Calculated properties

Q: What does transition-state theory on optB88-vdW//r2SCAN+rVV10 give for the reaction Si-H* + GeH4 → Si-GeH3* + H2 on Si(100)-(2×1), with one H on each dimer atom (1.18 nm² cell, gas at 10 Pa) (remark: r2SCAN+rVV10 missed its lab check on sticking probabilities; a lower path may exist; with estimated vibrations)?
A: The log10(k/s⁻¹) from the adsorbed state at 250 °C is -8.1.

Q: What does transition-state theory on HSE06-D3(BJ)//r2SCAN+rVV10 give for the reaction O-H* + Mo(NtBu)2(NMe2)2 → O-Mo(NtBu)2(NMe2)* + HNMe2 (Mo(NtBu)2(NMe2)2 = bis(tert-butylimido)bis(dimethylamido)molybdenum) at a full inhibitor layer of butylphosphonic acid (bound by BuPO3H2 + OH* → PC4H10O3* + H2O; 5.4 per nm²), less one molecule per cell, on amorphous Al$_2$O$_3$ surface bearing 7.2 OH groups per nm² (10 Pa gas pressure, 1.11 nm² cell) (remark: not checked against measurements; crowded by its periodic images; from a constrained structure, not a true saddle; one patch of a glass that a learned potential made; the reference layer relaxed to a lower form; the slab has a lower form; with estimated vibrations)?
A: The log10(k/s⁻¹) from the adsorbed state at 250 °C is -74.6.

Q: What does transition-state theory on rev-vdW-DF2//r2SCAN+rVV10 give for the reaction NH2* + benzaldehyde → N=C7H6* + H2O on amorphous Si$_3$N$_4$ with 4.3×10¹⁴ cm⁻² NH$_2$ and 4.3×10¹⁴ cm⁻² NH (10 Pa gas pressure, 1.16 nm² cell) (remark: this method missed its lab check on sticking probabilities; its edge-sharing tetrahedra may be unusually reactive; one patch of a glass that a learned potential made; the saddle may be that of another motion; the slab has a lower form; with estimated vibrations)?
A: The log10(k/s⁻¹) from the adsorbed state at 250 °C is -4.4.

Q: What does transition-state theory on optB88-vdW//r2SCAN+rVV10 give for the reaction MoF6 → MoF6* (between the inhibitors) at a full inhibitor layer of acetylacetone (enol) (bound by Hacac → C5H7O2* + ½ H2; 2.7 per nm²) on bare W(110) (1.48 nm² cell, gas at 10 Pa) (remark: not checked against measurements; each molecule is taken to wait as the bound ion; from a constrained structure, not a true saddle; the adsorbed precursor is ionized, so this holds only at about one per cell; the inhibitors move aside, over an unknown barrier; the top may be a constrained point on the way into the layer; with estimated vibrations)?
A: The log10(k/s⁻¹) from the adsorbed state at 400 °C is 6.1.

Q: What does transition-state theory on optB88-vdW//r2SCAN+rVV10 give for the reaction Mo(MeCp)(CO)2(NO) → Mo(MeCp)(CO)2(NO)* (between the inhibitors; Mo(MeCp)(CO)2(NO) = dicarbonyl(methylcyclopentadienyl)(nitrosyl)molybdenum) at a full inhibitor layer of (dimethylamino)trimethylsilane (bound by SiMe3(NMe2) → SiC5H14N* + ½ H2; 2.0 per nm²) on bare Mo(110) slab (10 Pa gas pressure, 1.54 nm² cell) (remark: not checked against measurements; from a constrained structure, not a true saddle; the inhibitors move aside, over an unknown barrier; the top may be a constrained point on the way into the layer; with estimated vibrations)?
A: The log10(k/s⁻¹) from the adsorbed state at 250 °C is 8.2.

Task: estimate the transition-state theory on HSE06-D3(BJ)//r2SCAN+rVV10 result for the reaction Mo(MeCp)(CO)2(NO) → C8H6MoNO3* + H* (by C-H scission; Mo(MeCp)(CO)2(NO) = dicarbonyl(methylcyclopentadienyl)(nitrosyl)molybdenum) on Cu$_2$O(100) surface bearing 5.6 bridging OH groups per nm², representing the native oxide of copper (10 Pa gas pressure, 1.43 nm² cell) (remark: r2SCAN+rVV10 missed its lab check on sticking probabilities; a lower path may exist; with estimated vibrations).
Answer: log10(k/s⁻¹) from the adsorbed state at 250 °C -5.4

Task: estimate the transition-state theory on rev-vdW-DF2//r2SCAN+rVV10 result for the reaction Hf(NMe2)4 → C8H23HfN4* + H* (by C-H scission; Hf(NMe2)4 = tetrakis(dimethylamido)hafnium) at a full inhibitor layer of aniline (bound by aniline → C6H6N* + H*; 4.5 per nm²), less one molecule per cell, on bare C54-TiSi2(001) (1.57 nm² cell, gas at 10 Pa) (remark: not checked against measurements; other bonds change too; the inhibitors move aside, over an unknown barrier; the slab has a lower form; with estimated vibrations).
Answer: log10(k/s⁻¹) from the adsorbed state at 250 °C -10.9

Task: estimate the transition-state theory on HSE06-D3(BJ)//r2SCAN+rVV10 result for the reaction O-[C2H6ClSi]* + HfCl4 → O-HfCl3* + [C2H6ClSi]Cl at a full inhibitor layer of dichlorodimethylsilane (bound by SiMe2Cl2 + H* → SiC2H6Cl* + HCl; 2.8 per nm²) on amorphous SiO$_2$ surface bearing 4.1 OH groups per nm² (10 Pa gas pressure, 1.45 nm² cell) (remark: not checked against measurements; one patch of a glass that a learned potential made; the slab has a lower form; with estimated vibrations).
Answer: log10(k/s⁻¹) from the adsorbed state at 250 °C -6.7

Q: What does transition-state theory on optB88-vdW//r2SCAN+rVV10 give for the reaction [C5HF6O2]* + MoO2Cl2 → Cl* + [C5HF6O2]MoO2Cl* at a full inhibitor layer of hexafluoroacetylacetone (enol) (bound by Hhfac → C5HO2F6* + ½ H2; 2.8 per nm²) on bare TiN(100) (1.78 nm² cell, gas at 10 Pa) (remark: not checked against measurements; its electronic state is in doubt; with estimated vibrations)?
A: The log10(k/s⁻¹) from the adsorbed state at 400 °C is -8.0.

Task: estimate the transition-state theory on optB88-vdW//r2SCAN+rVV10 result for the reaction Ru(tmm)(CO)3 → Ru(tmm)(CO)2* + CO (Ru(tmm)(CO)3 = tricarbonyl(trimethylenemethane)ruthenium) at a full inhibitor layer of ethanol (bound by EtOH + OH* → C2H5O* + H2O; 4.7 per nm²), less one molecule per cell, on amorphous Ta2O5 with 4.7 OH per nm² (1.27 nm² cell, gas at 10 Pa) (remark: not checked against measurements; a higher saddle may lie on the way; from a constrained structure, not a true saddle; one patch of a glass that a learned potential made; the constraint may raise the top; the slab has a lower form; with estimated vibrations).
Answer: log10(k/s⁻¹) from the adsorbed state at 250 °C -20.0

Task: estimate the transition-state theory on ωB97M-V//r2SCAN+rVV10 result for the reaction [C4H7O2]* + HfCp(NMe2)3 → NMe2* + [C4H7O2]Hf(C5H5)(NMe2)2* (HfCp(NMe2)3 = (cyclopentadienyl)tris(dimethylamido)hafnium) at a full inhibitor layer of butanoic acid (bound by nPrCOOH + OH* → C4H7O2* + H2O; 5.0 per nm²), less one molecule per cell, on amorphous HfO2 with 6.7 OH per nm² (1.19 nm² cell, gas at 10 Pa) (remark: not checked against measurements; from a constrained structure, not a true saddle; one patch of a glass that a learned potential made; with estimated vibrations).
Answer: log10(k/s⁻¹) from the adsorbed state at 250 °C -28.4

Task: estimate the transition-state theory on ωB97M-V//r2SCAN+rVV10 result for the reaction O-[C4H12NSi]* + Ru(EtCp)2 → O-Ru(EtCp)* + [C4H12NSi]EtCp* (Ru(EtCp)2 = bis(ethylcyclopentadienyl)ruthenium) at a full inhibitor layer of bis(dimethylamino)dimethylsilane (bound by SiMe2(NMe2)2 + H* → SiC4H12N* + C2H7N; 2.3 per nm²), less one molecule per cell, on hydroxylated m-ZrO$_2$($\bar{1}$11), bridging OH coverage 4.5 nm⁻² (10 Pa gas pressure, 1.33 nm² cell) (remark: not checked against measurements; from a constrained structure, not a true saddle; with estimated vibrations).
Answer: log10(k/s⁻¹) from the adsorbed state at 250 °C -58.3

Task: estimate the transition-state theory on optB88-vdW//r2SCAN+rVV10 result for the reaction Ru(EtCp)2 → Ru(EtCp)* + EtCp* (Ru(EtCp)2 = bis(ethylcyclopentadienyl)ruthenium) on amorphous InGaZnO$_4$ surface bearing 6.9 OH groups per nm² (10 Pa gas pressure, 1.16 nm² cell) (remark: r2SCAN+rVV10 missed its lab check on sticking probabilities; crowded by its periodic images; one patch of a glass that a learned potential made; the saddle covers only part of the step; the slab has a lower form; with estimated vibrations).
Answer: log10(k/s⁻¹) from the adsorbed state at 250 °C -8.5

Q: What does transition-state theory on rev-vdW-DF2//r2SCAN+rVV10 give for the reaction Hf(OtBu)4 → Hf(OtBu)3* + OtBu* (Hf(OtBu)4 = tetrakis(tert-butoxo)hafnium) at a full inhibitor layer of (dimethylamino)trimethylsilane (bound by SiMe3(NMe2) → SiC5H14N* + ½ H2; 1.9 per nm²) on bare Ru(0001) slab (10 Pa gas pressure, 1.57 nm² cell) (remark: not checked against measurements; from a constrained structure, not a true saddle; the inhibitors move aside, over an unknown barrier; with estimated vibrations)?
A: The log10(k/s⁻¹) from the adsorbed state at 250 °C is -14.4.

Task: estimate the transition-state theory on ωB97M-V//r2SCAN+rVV10 result for the reaction [C5H6N]* + Ru(tmm)(CO)3 → [C5H6N]Ru(tmm)(CO)2* + CO (Ru(tmm)(CO)3 = tricarbonyl(trimethylenemethane)ruthenium) at a full inhibitor layer of pyridine (bound by pyridine + H* → C5H6N*; 1.4 per nm²), less one molecule per cell, on amorphous TiO2 with 4.1 OH per nm² (1.46 nm² cell, gas at 10 Pa) (remark: not checked against measurements; an unconfirmed saddle; one patch of a glass that a learned potential made; with estimated vibrations).
Answer: log10(k/s⁻¹) from the adsorbed state at 250 °C -4.7

Q: What does transition-state theory on rev-vdW-DF2//r2SCAN+rVV10 give for the reaction MoCl5 → MoCl4* + Cl* at a full inhibitor layer of butanethiol (bound by BuSH + OH* → C4H9S* + H2O; 4.1 per nm²), less one molecule per cell, on OH-terminated a-WO$_3$ (4.1 OH/nm²) as a model for tungsten native oxide (10 Pa gas pressure, 1.46 nm² cell) (remark: not checked against measurements; from a constrained structure, not a true saddle; one patch of a glass that a learned potential made; with estimated vibrations)?
A: The log10(k/s⁻¹) from the adsorbed state at 400 °C is 2.0.

Task: estimate the transition-state theory on optB88-vdW//r2SCAN+rVV10 result for the reaction Hf(NMe2)4 → Hf(NMe2)3* + NMe2* (Hf(NMe2)4 = tetrakis(dimethylamido)hafnium) at a full inhibitor layer of butanethiol (bound by BuSH → C4H9S* + ½ H2; 5.6 per nm²), less one molecule per cell, on bare Cu(110) slab (10 Pa gas pressure, 1.08 nm² cell) (remark: not checked against measurements; a surface atom is drawn up, over an unknown barrier; from a constrained structure, not a true saddle; the inhibitors move aside, over an unknown barrier; with estimated vibrations).
Answer: log10(k/s⁻¹) from the adsorbed state at 250 °C -25.4

Q: What does transition-state theory on optB88-vdW//r2SCAN+rVV10 give for the reaction [C5H7O2]* + Ru(tmm)(CO)3 → [C5H7O2]Ru(tmm)(CO)2* + CO (Ru(tmm)(CO)3 = tricarbonyl(trimethylenemethane)ruthenium) at a full inhibitor layer of acetylacetone (enol) (bound by Hacac → C5H7O2* + ½ H2; 2.7 per nm²) on bare Co(0001) slab (10 Pa gas pressure, 1.47 nm² cell) (remark: not checked against measurements; an unconfirmed saddle; with estimated vibrations)?
A: The log10(k/s⁻¹) from the adsorbed state at 250 °C is -4.5.

Task: estimate the transition-state theory on rev-vdW-DF2//r2SCAN+rVV10 result for the reaction Hf(NO3)4 → Hf(NO3)3* + NO3* on amorphous MoO3 with 4.1 OH per nm² (a model of molybdenum's native oxide) (1.46 nm² cell, gas at 10 Pa) (remark: this method missed its lab check on sticking probabilities; a higher saddle may lie on the way; an unconfirmed saddle; an upper limit; one patch of a glass that a learned potential made; with estimated vibrations).
Answer: log10(k/s⁻¹) from the adsorbed state at 250 °C 2.2

Q: What does transition-state theory on ωB97M-V//r2SCAN+rVV10 give for the reaction Si-H* + Hf(NMe2)4 → Si-NMe2* + HfH(NMe2)3 (Hf(NMe2)4 = tetrakis(dimethylamido)hafnium) on 4H-SiC(0001) with 1 ML of H (one atop each surface Si) (10 Pa gas pressure, 0.98 nm² cell) (remark: r2SCAN+rVV10 missed its lab check on sticking probabilities; on the hexagonally stacked one of this polytype's two terraces; with estimated vibrations)?
A: The log10(k/s⁻¹) from the adsorbed state at 250 °C is -9.1.

Task: estimate the transition-state theory on HSE06-D3(BJ)//r2SCAN+rVV10 result for the reaction O-H* + Hf(NMe2)4 → O-Hf(NMe2)3* + HNMe2 (Hf(NMe2)4 = tetrakis(dimethylamido)hafnium) at a full inhibitor layer of aniline (bound by aniline + OH* → C6H6N* + H2O; 3.6 per nm²), less one molecule per cell, on wurtzite CoO(0001) with 5.7 bridging OH per nm² (a model of cobalt's native oxide) (1.40 nm² cell, gas at 10 Pa) (remark: not checked against measurements; the reference layer relaxed to a lower form; with estimated vibrations).
Answer: log10(k/s⁻¹) from the adsorbed state at 250 °C -2.1